aqueous conversion of [SnCl(H2O)3]⁺ (seesaw, singlet) to [SnCl(H2O)2]⁺ (trigonal pyramidal, singlet), any H2O consumed or released counted as liquid water by PBE0-D3(BJ)/SMD//B3LYP-D4 with no outer waters (remark: not checked against measurements) => ΔG° at 25 °C 4.6 kJ mol⁻¹
gaseous Mo(MeCp), name: (methylcyclopentadienyl)molybdenum by B2GP-PLYP-D3(BJ)//ωB97X-D3(BJ) (remark: not checked against measurements) => EA_v 0.77 eV, electron affinity E(optimized neutral) − E(optimized anion) 0.93 eV, vertical detachment energy (VDE) of the anion 1.03 eV
(111)-oriented CoSi2 with a bare surface ending in the atomic planes Si, Co, Si, B atom (in B2H5; bonded to 4 H and B) of reacted B2H6 (split into B2H5 (on Co and Si) and H (on Co)), surface coverage 0.91 nm⁻² by r2SCAN on r2SCAN+rVV10 geometries (remark: other products may be lower) => net Bader charge of the boron atom in the ground state 1.79 e, Bader charge of B with the core hole (hole charge included) -0.20 e, adsorbate's uptake of Bader electrons in response to core ionisation (overstates the charge transfer) 0.80
bare W(110), reaction Mo(CO)6 → Mo(CO)5* + CO* at a full inhibitor layer of 1-hexyne (bound by BuCCH → C6H9* + ½ H2; 5.4 per nm²), 1.48 nm² cell by optB88-vdW//r2SCAN+rVV10 (remark: not checked against measurements; from a constrained structure, not a true saddle) => apparent barrier (transition state vs. separated reactants) 4.40 eV, barrier height measured from the adsorbed state 5.00 eV, ΔE‡ shift of the TS level by the inhibitor (inhibited − uninhibited, best site on each) 8.91 eV
HfO2/GaAs(110) stack, mean line of the regular O atoms inside the amorphous HfO2 in a stack by HSE06 ΔSCF (remark: one small model of the interface) => O 1s BE referenced to the GaAs VBM (calibrated to a single experimental peak) 530.73 eV
gallium nitride (P6_3mc, no. 186), B4 structure, compression ∥ [0001], uniaxial stress state by r²SCAN => lowest elastic wave modulus when strained 12% in compression 25.3 GPa
F on O's site in amorphous In-Ga-Zn oxide (In:Ga:Zn = 1:4:1), at an O site originally bonded to Ga at 1.81 Å, Ga at 1.93 Å, Ga at 1.94 Å, Fermi level at the conduction band minimum, against ½F2 and ½O2 by r²SCAN (remark: a learned potential made the glass; not checked against measurements; one site in one model) => E_form, charge state +1 -0.46 eV
hydroxylated monoclinic ZrO2(-111) surface (4.5 bridging OH/nm²), C atom (in C6H5S; bonded to H and 2 C; one of 5 alike) of reacted PhSH (split into C6H5S (on Zr) and H (on O)), surface coverage 0.75 nm⁻² by r2SCAN on r2SCAN+rVV10 geometries (remark: other products may be lower) => net Bader charge of the carbon atom in the ground state 0.06 e, Bader charge of C with the core hole (hole charge included) -1.24 e, adsorbate's uptake of Bader electrons in response to core ionisation (overstates the charge transfer) 0.17, full span of initial-state C 1s XPS shifts within the set of like atoms (highest − lowest) 0.21 eV
reaction RuF4* → RuF3* + F* on Al-terminated RuAl(100) precovered with 11.2 F per nm², 1.07 nm² of surface per periodic cell by r2SCAN+rVV10//rev-vdW-DF2 (remark: the same calculation in rev-vdW-DF2 missed its lab check on clean surfaces' barriers; the surface itself rearranges; may include the slab's own magnetism; the layer rearranges into a higher form than its reference, and a lower one may exist; the top lies below the separated reactants or products) => change in transition-state energy from the clean surface, with both energies relative to the gas 2.96 eV
intermediate in the aqueous cleavage of the Ge-Si bond of Ge(OSiH3)2(SiH3)-SiH3 (a cluster model of SiGe under its native oxide) by water, 3 further explicit waters, in pure water, direct path with no adduct; at this point: with the bond broken and a new group on the center by B3LYP-D4/C-PCM => Ge-Si bond distance (bond to the leaving group) 4.258 Å
cleavage of SiFCH3* into CH3* and SiF* on IrSi(011) terminated by Si (axis convention b < a < c) by optB88-vdW//rev-vdW-DF2 (remark: not checked against measurements) => reaction energy for separately adsorbed reactants and products 0.18 eV
hexagonal lanthanum oxide (P-3m1, no. 164), interstitial O (O_i), spin-1/2 defect with charge -1, near-C_2h configuration by HSE06 (remark: this charge is never the stable one) => summed spin population Σρ(La) -0.01 electrons, summed spin population Σρ(O) 1.01 electrons